DFT results

tetragonal HgTi (#129) / optB86b-vdW (remark: doubtful: it includes the strain energy of another functional's geometry) / energy of formation -0.03 eV per atom
tetragonal Rb2SBr4 (#139) / r²SCAN (remark: doubtful: two programs disagree under PBEsol) / hole mass (harmonic mean over directions) 6.665 m_e
tetragonal Mg2SiTe4 (#121) / SevenNet-l3i5+D3(BJ) (machine-learned potential) / bulk modulus 27 GPa
Al2SSe2 (I41md) / HSE06 / energy of formation -1.04 eV per atom
trigonal Ga8Se5S3 (#156), +2% biaxial strain in the (0001) plane / PET-MAD-S 1.6+D3(BJ) (machine-learned potential) / energy relative to the unstrained cell 7.224 meV/atom / mean in-plane stress, positive in tension 2.389 GPa
orthorhombic In4Cu4Se7S (#44) / PBEsol / energy of formation -0.42 eV per atom
monoclinic Hf2ZrBaO7 (#5), on the lattice of BaZrTi2O7 / SCAN+rVV10 / calculated band gap 4.40 eV
tetragonal In5AuLa (#123) / r²SCAN / elastic constant C33 101.3 GPa / elastic constant C44 19.78 GPa / Poisson's ratio (Hill average) 0.318 / longitudinal speed of sound in a polycrystal 3.353 km/s / transverse speed of sound in a polycrystal 1.734 km/s / elastic Debye temperature 196.0 K
rhombohedral Al3ScN4 (#160), on the lattice of GaAl3N4 / PET-OMat-S (machine-learned potential) / bulk modulus 215 GPa
rhombohedral RuFeCa3S8 (#160) / LDA / density of states within about 0.4 eV of the Fermi level 0.530 states/eV per atom / spin polarisation near the Fermi level 3.10 % / largest spin moment on one atom 2.633 μB
Pt5Rh3 (R-3m) / PBEsol (remark: doubtful) / density of states within about 0.2 eV of the Fermi level 1.819 states/eV per atom
B2 RhAl (Pm-3m), -0.75% biaxial strain in the (001) plane / r²SCAN / volume 13.1 Å³ per atom
orthorhombic Ni6VTa (#25), +1.2% biaxial strain in the (010) plane / r²SCAN / volume 11.7 Å³ per atom
monoclinic Cd4MgS3Se2 (#12) / PET-OMat-S (machine-learned potential) / shear modulus (Hill average) 33.75 GPa / Young's modulus (Hill average) 86.61 GPa / Poisson's ratio (Hill average) 0.283 / longitudinal speed of sound in a polycrystal 4.447 km/s / transverse speed of sound in a polycrystal 2.446 km/s / elastic Debye temperature 292.2 K
tetragonal La3GeN2 (#139) / RPA@r2SCAN / energy of formation -0.94 eV per atom
hexagonal VPbAg2O4 (#187) / r²SCAN / density 7.035 g/cm³ / mean distance to the nearest neighbour 2.092 Å / lattice constant a 3.893 Å / lattice constant c 9.674 Å / mean distance from the V site to its 2 nearest neighbours 1.766 Å
Ti5Cu6Al (Immm) / MACE-MPA-0 (machine-learned potential) / lowest optical phonon at the zone centre (negative if imaginary) 61.97 cm⁻¹
triclinic In3ZnAsSe4 (#1), P1 order with 44% unlike pairs / HSE06 / density 5.232 g/cm³ / mean distance to the nearest neighbour 2.544 Å / lattice constant a 7.197 Å / lattice constant b 7.200 Å / lattice constant c 11.00 Å
MnIr2Al (P4/mmm) / PBEsol (remark: doubtful) / energy of formation -0.54 eV per atom
tetragonal CoGdGe3 (#107) / r²SCAN / energy of formation -0.48 eV per atom
trigonal Sn4GeS4Se6 (#156) / LDA (remark: doubtful: it includes the strain energy of another functional's geometry) / energy of formation -0.34 eV per atom
trigonal ZnCdSr2O2Te2 (#156) / r²SCAN / energy of formation -1.76 eV per atom
monoclinic AlGaZn2 (#12) / r²SCAN / shortest distance from Al to its first shell of neighbours 2.737 Å / longest distance from Al to its first shell of neighbours 2.839 Å
monoclinic Nb4ScZrHf2 (#8) / r²SCAN / density 8.806 g/cm³ / mean distance to the nearest neighbour 2.688 Å / lattice constant a 10.07 Å / lattice constant b 5.066 Å / lattice constant c 19.21 Å / β of the conventional cell 92.98 °
NiHgC6N6 (Fm-3m) / HSE06 / volume 22.5 Å³ per atom
orthorhombic Bi3In5S3 (#25) / WC (remark: doubtful: it includes the strain energy of another functional's geometry) / energy of formation -0.15 eV per atom
orthorhombic Pb4SrSe4S (#71), -3% biaxial strain in the (100) plane, other dimensions held / HSE06 / calculated smallest direct gap 1.118 eV / energy relative to the unstrained cell 21.86 meV/atom / mean in-plane stress, positive in tension -4.232 GPa
trigonal VMoHfS6 (#149) / rev-vdW-DF2 / volume 18.5 Å³ per atom
rhombohedral AgNCO (#160), on the lattice of NaNCO / LDA / calculated band gap 1.57 eV
SnSb3 (R-3m), +2% uniaxial strain along [11-20] / HSE06 / density of states within about 0.2 eV of the Fermi level 0.260 states/eV per atom
monoclinic HgCd5S3TeSe2 (#8), -2.4% biaxial strain in the (001) plane / HSE06 / volume 27.7 Å³ per atom
orthorhombic Ir4V2Ti2ScY (#21), -3% biaxial strain in the (001) plane / r2SCAN+SOC / density of states within about 0.2 eV of the Fermi level 0.610 states/eV per atom